First-principles data

## α-oxygen in No. 12, at 1.5 GPa
HISS results
computed band gap: 5.07 eV

## RbCdCl2Br in P4/mmm, +2% uniaxial strain along [001], other dimensions held
r2SCAN results
electron effective mass: 0.24 electron masses